{"formula": "Ag3SbS4", "sg": "I-42m", "xc": "r²SCAN", "frequency of the highest polar LO mode [cm⁻¹]": 355}